DFT results

Within PBEsol, wurtzite GaN with 16.7% Y on the cation sublattice ((0001) layer biaxially strained by -2%, one quasi-random Ga40Y8N48 structure, one polar domain) (remark: not checked against measurements) is found to have a stiffness matrix element C11 of 292 GPa, a stiffness matrix element C12 of 145 GPa, a stiffness matrix element C13 of 118 GPa, a stiffness matrix element C33 of 304 GPa and a stiffness matrix element C44 of 64 GPa. wurtzite AlN with Dy on 8.33% of the cation sites (stress-free, one quasi-random Al44Dy4N48 cell, single domain) was studied in r2SCAN+rVV10 (remark: not checked against measurements), where its stiffness matrix element C11 equals 358 GPa, its stiffness matrix element C12 equals 141 GPa, its stiffness matrix element C13 equals 116 GPa, its stiffness matrix element C33 equals 332 GPa and its stiffness matrix element C44 equals 109 GPa. wz-Zn0.67Mg0.33O with Zr and compensating vacancies on 4.17% and 4.17% of the cation lattice sites, respectively (single-domain, fully relaxed Zn28Mg16Zr2O48 supercell, one special quasi-random structure) was studied in PBEsol (remark: not checked against measurements), where its stiffness matrix element C11 equals 175 GPa, its stiffness matrix element C12 equals 105 GPa, its stiffness matrix element C13 equals 91 GPa, its stiffness matrix element C33 equals 125 GPa and its stiffness matrix element C44 equals 41 GPa. wurtzite ZnO with 50% Mg on the cation sublattice ((0001) layer biaxially strained by +3%, one quasi-random Zn24Mg24O48 structure, one polar domain) was studied in PBEsol (remark: not checked against measurements), where its stiffness matrix element C11 equals 185 GPa, its stiffness matrix element C12 equals 102 GPa, its stiffness matrix element C13 equals 101 GPa, its stiffness matrix element C33 equals 87 GPa and its stiffness matrix element C44 equals 54 GPa.